| crystal | symmetry | system | method | remark | highest phonon wavenumber at q = 0 (without LO–TO splitting) [cm-1] |
|---|---|---|---|---|---|
| Hf2N2S | P-3m1 | at 12 GPa | DFT (PBEsol) | without LO-TO splitting | 675 |